Simulation summary

Within PBEsol + Landauer transport, Mg at the (10-11)[1-210] symmetric tilt grain boundary in hcp Ru (substituting for Ru, 2.53 solute atoms per nm²) (remark: the same calculation in r2SCAN missed its lab check on pure metals' clean boundaries; may not be converged) is found to have a specific resistance added to the clean boundary's of 0.306 fΩ m², a specific resistance of 0.590 fΩ m², a mean electron reflection probability of 48.8 % and a Landauer conductance per area of 0.8267 ×10¹⁵ S/m².
An unsupported 0.49-nm-thick nanosheet with (100) faces, made of cubic PtAl [#198] (thickness: 4 atomic layers, termination on both faces: Al/Pt cut 0.92 Å above the next Al/Pt layer, temperature: 300 K, current direction: more conductive in-plane <100>) was studied in PBEsol on rescaled r2SCAN geometries (remark: not checked against measurements), where its ballistic conductance per width equals 4.33 G₀/nm, its ballistic conductance per cross-sectional area equals 0.688 ×10¹⁵ S/m², its ratio to the bulk's ballistic conductance per area equals 3.30 and its ratio to the bulk's conductivity (at the same constant relaxation time) equals 3.94.
Within r2SCAN molecular dynamics, one impact of a neutral 35 eV Ar atom on Si(100)-(2×1), with one Cl on each dimer atom (incident along the normal, on a line that passes 1.91 Å from Si 1.2 Å below the top and 0.14 Å from Si 2.5 Å below the top, slab at 0 K) (remark: the slab is thin for this impact; one trajectory, not a mean) is found to have a greatest depth of the Ar (below the host's highest atom, negative above it) of 4.12 Å.
Within PBEsol (partly with r2SCAN force constants) + T-matrix and Boltzmann transport, interstitial H in zinc-blende GaP [F-43m] (charge -1, no free-carrier scattering, 1e20 defects/cm³) (remark: the same calculation in r2SCAN missed its lab check on dopants that give free carriers; the defect's scattering is probably a little low) is found to have a mean phonon-defect scattering rate (0.5 THz) of 0.027 ns⁻¹, a mean phonon-defect scattering rate (1 THz) of 0.91 ns⁻¹, a mean phonon-defect scattering rate (1.5 THz) of 140 ns⁻¹, a mean phonon-defect scattering rate (2 THz) of 44 ns⁻¹ and a mean phonon-defect scattering rate (3 THz) of 49 ns⁻¹.
Within RPBE//rev-vdW-DF2, C2* on Al-terminated θ-CuAl2(001) (remark: the same calculation in rev-vdW-DF2 missed its lab check) is found to have a formation energy (against CH4(g) and H2(g)) of 4.19 eV.
monoclinic CuBr2 [#12] was studied in optB88-vdW//rev-vdW-DF2 (remark: not checked against measurements; has imaginary modes; open d shells are described poorly without a U), where its harmonic enthalpy of formation at 298 K (from solid Cu and Br2 gas at 1 bar) equals -0.560 eV/atom.
TiCl4 + HI → TiCl3I + HCl (gas-phase protonolysis) was studied in ωB97X-D3(BJ), where its activation entropy at 298 K and 1 bar (from separated reactants, singlet path) equals -124.8 J/(mol K) and its zero-point contribution to the activation enthalpy (from separated reactants, singlet path) equals -3.1 kJ/mol.
Within a collision-limit estimate on PBE0-D3(BJ), the gas-phase reaction [MgEt2]2 → 2 MgEt2 (remark: not checked against measurements) is found to have a log10 of an upper bound on the high-pressure rate constant in s⁻¹ (200 °C) of 6.1, a log10 of an upper bound on the high-pressure rate constant in s⁻¹ (300 °C) of 8.4 and a log10 of an upper bound on the high-pressure rate constant in s⁻¹ (400 °C) of 10.0.
Within HSE06-D3//r2SCAN+rVV10, BF3 on substrate-free monolayer h-BN (non-dissociative adsorption, θ = 0.74 nm⁻²) (remark: not checked against measurements) is found to have an adsorption energy (negative if bound) of -0.19 eV.
Within r2SCAN+rVV10, wurtzite Zn0.67Mg0.33O with 16.7% Be on the cation sublattice (zero stress, one Zn24Mg16Be8O48 SQS supercell, best unconstrained minimum-energy path found for switching 48 f.u.) is found to have a volume per cation site (at the transition state) of 21.86 Å³, a c/a ratio (at the transition state) of 1.586 and a theoretical band gap (at the transition state) of 2.55 eV.
Within harmonic transition-state theory on RPBE//rev-vdW-DF2, the splitting of adsorbed SiHF2 into adsorbed SiHF and one fluorine adatom on the silicon-terminated (10-11) plane of hexagonal MoSi2 (remark: the surface itself rearranges; a pose with a barely broken bond is lower) is found to have a log10 of the forward rate constant in s⁻¹ (200 °C) of 13.0, a log10 of the forward rate constant in s⁻¹ (300 °C) of 13.1 and a log10 of the forward rate constant in s⁻¹ (400 °C) of 13.1.
an isolated pair of neutral B and Ba atoms (lowest electronic state found, spin-unrestricted) was studied in scalar-relativistic r2SCAN, where its net number of unpaired spins (0.15 Å apart) equals 1, its net number of unpaired spins (0.2 Å apart) equals 1, its net number of unpaired spins (0.25 Å apart) equals 1, its net number of unpaired spins (0.3 Å apart) equals 1, its net number of unpaired spins (0.35 Å apart) equals 1 and its net number of unpaired spins (0.4 Å apart) equals 1.
Within PBEsol ΔSCF on r2SCAN+rVV10 geometries, a surface Hf atom (bonded to 6 O, and to O of the adsorbate; 1.2 Å below the adsorbate-free surface's top heavy atom) beside intact adsorbed acetic acid on bare, unpassivated (001) surface of the monoclinic polymorph of HfO2 (0.95 nm⁻² coverage) (remark: its lab check passed, but had no case like this; the surface is metastable, as it has a lower form; at best metastable, as a reacted form is lower; a bond of the surface opens; less sure for a transition metal in a compound) is found to have a core-level Hf 4f7/2 binding-energy shift (relative to the substrate's own line) of 0.12 eV.
gaseous CF3CF2CH3⁻ (doublet, much stretched, anion of: 1,1,1,2,2-pentafluoropropane) was studied in ωB97X-D3(BJ) (remark: the ion is at best metastable), where its zero-point energy equals 1.629 eV.
Al(acac)Cl adsorbed on Al/Co-terminated CoAl(110) (acac: acetylacetonate) was studied in rev-vdW-DF2 (remark: this method missed its lab check; the program warned about an electronic state), where its formation energy (against Al(s), CH4(g), H2O(g), HCl(g) and H2(g)) equals 0.35 eV.
Within PBE0-D3(BJ), the gas-phase reaction Al(iPr)Cl2 → AlHCl2 + propene is found to have a magnitude of the transition state's imaginary frequency of 742 cm-1, a C-H distance in the transition state (breaking bond) of 1.688 Å, a Al-C distance in the transition state (breaking bond) of 2.087 Å and a Al-H distance in the transition state (forming bond) of 1.660 Å.